DFT results

tetragonal SrCaPBr (P4/mmm)
functional: PET-MAD-S 1.6 (machine-learned potential)
ΔE_f: -1.70 eV atom⁻¹

D019 MoRh3 (P63/mmc)
functional: PBE
ΔE_f: -0.26 eV atom⁻¹

CaRu2ZrO6 (R32)
functional: MACE-MPA-0 (machine-learned potential)
ΔE_f: -1.99 eV atom⁻¹

rhombohedral LiCuBi2S6 (R3)
functional: PBE
ΔE_f: -0.16 eV atom⁻¹

orthorhombic AuGaCl4 (Cmmm)
functional: LDA
remark: doubtful: it includes the strain energy of another functional's geometry
ΔE_f: -0.78 eV atom⁻¹

monoclinic Ga2InBN4 (Cm)
functional: PBEsol
ΔE_f: -0.26 eV atom⁻¹

4H-zinc sulfide, relaxed from P63mc polymorph 2
functional: PBE
remark: doubtful: it includes the strain energy of another functional's geometry
ΔE_f: -0.81 eV atom⁻¹
measured: ZnS (F-43m): formation enthalpy = -205.98 kJ/mol (298 K, more stable of two crystalline forms)

rhombohedral Li2CuMn3O8 (R-3m)
functional: r2SCAN
remark: doubtful: it includes the strain energy of another functional's geometry
ΔE_f: -1.93 eV atom⁻¹

GaVC2 (P63mc)
functional: PET-OMat-S (machine-learned potential)
ΔE_f: 0.40 eV atom⁻¹

trigonal WHfS3Te (P3m1)
functional: r2SCAN+D3(BJ)
ΔE_f: -0.91 eV atom⁻¹

rhombohedral NaAgClBr (R3m)
functional: rSCAN
ΔE_f: -1.27 eV atom⁻¹

HfPtS2Se2 (C2/m)
functional: r2SCAN+rVV10
remark: doubtful: it includes the strain energy of another functional's geometry
ΔE_f: -1.03 eV atom⁻¹

hexagonal NbSeTe (P63mc)
functional: LDA
remark: doubtful: it includes the strain energy of another functional's geometry
ΔE_f: -0.67 eV atom⁻¹

tetragonal Rb4HCl3 (P4/mmm)
functional: PBEsol+D3
ΔE_f: -1.79 eV atom⁻¹

rhombohedral TaWB2 (R-3m)
functional: PBEsol
ΔE_f: -0.44 eV atom⁻¹

orthorhombic ReMo3S8 (Imm2)
functional: PBE+D3(BJ)
ΔE_f: -0.86 eV atom⁻¹